Simulation summary

With HSE06, we obtain for Co1 Fe1 O6 Yb2 (#12) a maximum absolute site-projected moment within Fe spheres of 3.98 μB, a maximum absolute site-projected moment within Yb spheres of 0.99 μB, a maximum absolute site-projected moment within Co spheres of 0.13 μB and a maximum absolute site-projected moment within O spheres of 0.10 μB. With HSE06, we obtain for Mg14NiCoO16 (Pmmm) a maximum absolute site-projected moment within Co spheres of 2.59 μB and a maximum absolute site-projected moment within Ni spheres of 1.68 μB.